DFT results

r²SCAN predicts that diffusion of Hf along the fcc Rh Σ5 (210)[001] symmetric tilt GB (remark: this method missed its lab check) has a total activation energy for diffusion along [1-20] of 2.49 eV.
PBEsol predicts that H diffusion along the coherent interface of Ir(111) with Ru(0001) (1:1 surface unit cells, twist angle 0°, in-plane strain in Ru of 0.5% and 0.5%) (remark: the same calculation in r2SCAN missed its lab check; an idealized interface; the defect probably lies lower away from the interface) has a total activation energy for diffusion along [-101] of 0.47 eV, a total activation energy for diffusion along [1-21] of 0.47 eV, an activation energy difference relative to bulk diffusion, along the easiest direction of 0.04 eV and an activation energy in the easiest direction minus the bulk value, plus the segregation energy of -0.31 eV.
r²SCAN predicts that Zr diffusion along the Σ7 (21-30)[0001] symmetric tilt grain boundary in hcp Ru (remark: this method missed its lab check) has a total activation energy for diffusion along [0001] of 3.88 eV and a total activation energy for diffusion along [4-510] of 5.07 eV.
PBEsol gives N diffusion along the coincidence interface of Rh(111) with N-terminated TiN(111) (coincidence-site match of 16:13 surface cells, θ = 13.9°, TiN strain -0.4%, -0.4%) (remark: the same calculation in r2SCAN missed its lab check; an idealized interface) a total activation energy for diffusion along [-101] of 1.24 eV, a total activation energy for diffusion along [1-21] of 1.24 eV, an activation energy difference relative to bulk diffusion, along the easiest direction of -0.15 eV and an activation energy in the easiest direction minus the bulk value, plus the segregation energy of -0.39 eV.
rev-vdW-DF2 gives O diffusion along the coherent interface of Cu(111) with two sheets of h-BN (matched at 1:1 surface cells, rotated by 0°, BN strained by 0.7% and 0.7%) (remark: the same calculation in r2SCAN missed its lab check; an idealized interface) a total activation energy for diffusion along [-101] of 0.60 eV, a total activation energy for diffusion along [1-21] of 0.60 eV, an activation energy difference relative to bulk diffusion, along the easiest direction of 0.09 eV and an activation energy in the easiest direction minus the bulk value, plus the segregation energy of -1.75 eV.
PBEsol gives N diffusion along the coincidence interface of Cu(111) with Ta-terminated WC-type TaN(0001) (matched at 4:3 surface cells, rotated by 30°, TaN strained by -0.6% and -0.6%) (remark: the same calculation in r2SCAN missed its lab check; an idealized interface) a total activation energy for diffusion along [-101] of 0.78 eV, a total activation energy for diffusion along [1-21] of 0.78 eV, an activation energy difference relative to bulk diffusion, along the easiest direction of -0.30 eV and an activation energy in the easiest direction minus the bulk value, plus the segregation energy of -3.00 eV.
RPBE predicts that intergranular diffusion of S along the Σ9 (114)[1-10] symmetric tilt boundary in fcc Cu (remark: the same calculation in r2SCAN missed its lab check) has a total activation energy for diffusion along [1-10] of 0.94 eV, a total activation energy for diffusion along [22-1] of 1.16 eV, an activation energy difference relative to bulk diffusion, along the easiest direction of -0.34 eV and an activation energy in the easiest direction minus the bulk value, plus the segregation energy of -0.75 eV.
r²SCAN gives N diffusion along the symmetrical [1-10] tilt boundary (Σ = 3, (111) boundary plane) in body-centred cubic W (remark: this method missed its lab check) a total activation energy for diffusion along [1-10] of 2.37 eV, a total activation energy for diffusion along [11-2] of 2.37 eV, an activation energy difference relative to bulk diffusion, along the easiest direction of 1.55 eV and an activation energy in the easiest direction minus the bulk value, plus the segregation energy of -1.73 eV.
r²SCAN gives W diffusion along the coincidence interface of Cu(111) with β-Si3N4(0001) (matched at 9:1 surface cells, rotated by 0°, Si3N4 strained by -0.3% and -0.3%) (remark: this method missed its lab check; an idealized interface) a total activation energy for diffusion along [-101] of 2.03 eV and a total activation energy for diffusion along [1-21] of 2.03 eV.
PBEsol gives Ti diffusion along the coincidence interface of Mo(110) with Ti-terminated TiN(111) (coincidence-site match of 14:13 surface cells, θ = 0.8°, TiN strain 0.2%, -2.7%) (remark: the same calculation in r2SCAN missed its lab check; an idealized interface) a total activation energy for diffusion along [-111] of 4.26 eV, a total activation energy for diffusion along [1-12] of 4.26 eV, an activation energy difference relative to bulk diffusion, along the easiest direction of -0.13 eV and an activation energy in the easiest direction minus the bulk value, plus the segregation energy of 0.01 eV.
r²SCAN predicts that Cu diffusion along the Σ7(321)[-111] STGB in fcc Ir (remark: this method missed its lab check) has a total activation energy for diffusion along [-111] of 2.62 eV, a total activation energy for diffusion along [1-45] of 2.70 eV, an activation energy difference relative to bulk diffusion, along the easiest direction of -1.39 eV and an activation energy in the easiest direction minus the bulk value, plus the segregation energy of -1.56 eV.
RPBE gives F diffusion along the coincidence interface of Ir(111) with O-terminated α-quartz SiO2(0001) (coincidence-site match of 13:4 surface cells, θ = 13.9°, SiO2 strain -0.4%, -0.4%) (remark: the same calculation in r2SCAN missed its lab check; an idealized interface; metastable, as the host can rebuild around the defect; some host atoms leave their sites in the lowest form; the defect probably lies lower away from the interface) a total activation energy for diffusion along [-101] of 1.35 eV, a total activation energy for diffusion along [1-21] of 1.35 eV, an activation energy difference relative to bulk diffusion, along the easiest direction of -1.45 eV and an activation energy in the easiest direction minus the bulk value, plus the segregation energy of -5.41 eV.